InGaAlN3 (Cc, no. 9) by PBEsol+D3(BJ) (remark: doubtful: it includes the strain energy of another functional's geometry) => energy relative to the Cm ordering with 71% unlike pairs -0.794 meV/atom
InGaAlSb3 (Cm, no. 8), Cm order with 57% unlike pairs by PBEsol => energy relative to the Cm ordering with 71% unlike pairs 5.602 meV/atom
InGaAlP3 (Cc) by LDA (remark: doubtful: it includes the strain energy of another functional's geometry) => energy relative to the Cm ordering with 71% unlike pairs -0.986 meV/atom
CdHgZnTe3 (Cm), Cm order with 57% unlike pairs by HSE03 (remark: doubtful: it includes the strain energy of another functional's geometry) => energy relative to the Cm ordering with 71% unlike pairs 0.012 meV/atom
Cd3SSeTe (Cm, no. 8), Cm order with 57% unlike pairs by PET-OMAD-S+D3(BJ) (machine-learned potential) => energy relative to the Cm ordering with 71% unlike pairs 4.165 meV/atom